Calculated properties

AuRhTe4 (P2/m) / r2SCAN+rVV10 / nearest neighbours (Rh–Te): 2.66 Å / nearest neighbours (Au–Te): 2.71 Å
K3CeU2O9 (P3m1) / r2SCAN+U / formation energy: -3.10 eV/atom
Cs2AgMnSe4 (Fddd) / r2SCAN+rVV10 / states at the Fermi level: 0.091 per eV per atom
RbBiMnF6 (P312) / HSE06 / calculated band gap: 4.72 eV
NbV2Pd8 (C2/m) / r2SCAN / net magnetic moment: 0.00 μB/atom
Ce3AgSiS7 (P6_3) / r2SCAN shifted to the HSE06 gap / refractive index at long wavelengths: 2.37 / electronic permittivity: 5.64 / refractive index at 589 nm: 2.47 / birefringence at long wavelengths: 0.025 / birefringence at 589 nm: 0.029 / Abbe number: 18
CaNiAgGe2 (I-4m2) / r2SCAN / states at the Fermi level: 0.53 per eV per atom
BaSb2Cl12 (P1) / r2SCAN+rVV10 / nearest neighbours (Sb–Cl): 2.32 Å / nearest neighbours (Ba–Cl): 3.09 Å
Y6CN2S3 (C2/m) / r2SCAN / wavelength (dip in reflectance): 660 nm / reflectance (dip in reflectance): 11 %
Ba2NiTe4O10Cl2 (P-1) / r2SCAN+U shifted to the HSE06 gap / refractive index at 589 nm (at 46° from c): 1.89 / refractive index at 589 nm (at 30° from b): 1.98 / refractive index at 589 nm (at 45° from c): 2.06
CrV2O5 (Cc) / r2SCAN+U / mean electron effective mass: 5.60 m_e
AgAu2AlTe4 (I-42m) / r2SCAN+rVV10 / calculated band gap: 0.00 eV
MgIr2Si2 (I4/mmm) / r2SCAN / absorption of a small sphere in water (400 to 700 nm): 17 μm²/μm³ / absorption of a small sphere in water (700 to 1350 nm): 6.5 μm²/μm³
CsCdScSe3 (P2_1/m) / r2SCAN+rVV10 / mean electron effective mass: 1.00 m_e
La2In8Ga (P4/mmm) / r2SCAN / nearest neighbours (In–Ga): 2.89 Å / nearest neighbours (In–In): 3.13 Å / nearest neighbours (La–In): 3.33 Å
SrIn2Sn (P2_1/m) / r2SCAN / elastic constant (C44): 16.8 GPa / elastic constant (C55): 16.4 GPa / elastic constant (C66): 12.3 GPa / elastic constant (C15): 1.2 GPa / elastic constant (C25): -3.1 GPa / elastic constant (C35): 0.7 GPa